Simulation summary

Q: What does r2SCAN+rVV10 give for the reaction GeH3SiH3(g) + H* → GeH3* + SiH4(g) (exchange with a surface group; the molecule's Ge atom gives one of its own H atoms to the leaving group, and takes the surface's) at a surface Ge atom on Ge(111) surface covered with adsorbed hydrogen (slab model with a 1.25 nm² lateral cell) (remark: not checked against measurements)?
A: The energy of adsorption before reaction, with negative values for bound states is -0.21 eV, the E(separated products) − E(separated reactants) is -0.42 eV, the pre-desorption reaction energy, from separated reactants to adsorbed products is -0.55 eV and the energy of desorption of the gaseous product is 0.12 eV.

Q: What does HSE06-D3(BJ)//r2SCAN+rVV10 give for the reaction O-H* + Ti(OEt)4 → O-Ti(OEt)3* + EtOH (first ligand exchange) on α-cristobalite SiO2(101) with 4.9 single silanols per nm² (1.63 nm² cell) (remark: not checked against measurements)?
A: The energy change on reactant adsorption (adsorbed minus separated) is -1.54 eV, the net energy change from isolated reactants to isolated products is -1.02 eV, the E(separated products) − E(separated reactants) at the best site found is -1.25 eV, the pre-desorption reaction energy E_rxn (vs. separated reactants) is -1.66 eV and the volatile by-product desorption energy is 0.64 eV.

Task: estimate the HSE06-D3(BJ)//r2SCAN+rVV10 result for the reaction N-H* + Zr(MeCp)2Me(OMe) → N-Zr(MeCp)2(OMe)* + CH4 (first ligand exchange) on β-Si3N4(0001) with 6.0 NH2 and 6.0 NH per nm² (1.50 nm² cell) (remark: not checked against measurements).
Answer: energy change on reactant adsorption (adsorbed minus separated) -0.85 eV, net energy change from isolated reactants to isolated products -1.23 eV, E(separated products) − E(separated reactants) at the best site found -1.52 eV, pre-desorption reaction energy E_rxn (vs. separated reactants) -1.43 eV and volatile by-product desorption energy 0.20 eV

Task: estimate the r2SCAN+rVV10 result for the ligand transfer O* + Hacnac → O-H* + acnac* (acnac = 4-iminopent-2-en-2-olate), which hands acnac to a top Al atom (originally bonded to 3 O) on Al₂O₃(0001) (α phase, bare surface) (periodic surface cell, 1.37 nm² in area) (remark: not checked against measurements).
Answer: energy of adsorption before the reaction step (negative if bound) -2.55 eV, reaction energy ΔE_r from the isolated reactants to the product -2.93 eV and E_product − E_reactants, with the surface in its lowest-energy form found -3.15 eV

Task: estimate the RPBE//r2SCAN+rVV10 result for the reaction AlMe2(OiPr) → AlMe(OiPr)* + Me* (dissociative adsorption) on bare HfO₂(1̄11) (monoclinic) (simulation box cross-sectional area: 1.31 nm2) (remark: not checked against measurements).
Answer: energy change on reactant adsorption (adsorbed minus separated) -1.46 eV and ΔE from reactants at infinite separation to product -0.87 eV

Q: What does rev-vdW-DF2//r2SCAN+rVV10 give for the etch step (*GeH)(*Si)2Si(OH) + H2O(g) → (*Si)2Si(OH)2 + *GeH2 (H2O breaking the Si-Ge dimer bond) on mixed OH/H termination of Si₀.₅Ge₀.₅(100), with OH on the dimer Si and H on the dimer Ge, on alternate sides of the row (site Si initially bonded to O (1.66 Å), Si (2.35 Å), Si (2.37 Å) and Ge (2.47 Å), 1.22 nm² cell) (remark: not checked against measurements; one random arrangement of the alloy)?
A: The energy of adsorption before the reaction step (negative if bound) is -0.58 eV and the reaction energy ΔE_r from the isolated reactants to the product is -0.92 eV.

Task: estimate the r2SCAN+rVV10 result for the reaction Al(CH3)3(g) + NH2* → NH(Al(CH3)2)* + CH4(g) (exchange with a surface group; the two bonds swap partners) at a surface Al atom on otherwise hydrogen-covered AlN(0001) surface (θ(H) = 3/4, H adsorbed on a neighbouring Al atom, in-plane cell area 1.00 nm²) (remark: not checked against measurements; the surface rearranged as it relaxed).
Answer: energy of adsorption before reaction, with negative values for bound states -1.84 eV

Task: estimate the HSE06-D3(BJ)//r2SCAN+rVV10 with a ωB97M-V cluster correction result for the etch step H2O2(g) → H2O (near the surface, with no covalent bond to it) + O (on the site's own Si and its neighbour Si), with the surface's Si-Si parted (the first reaction of H2O2 near the Si-Si back bond of (*Si)(*SiH)2SiF) on slab of Si(110) whose top-layer atoms are each capped with one H (simulation box with 1.25 nm² in-plane area) (remark: not checked against measurements).
Answer: energy change on adsorption of the intact reactant (negative if bound) -0.27 eV and energy of the product state with respect to the non-interacting reactants -5.25 eV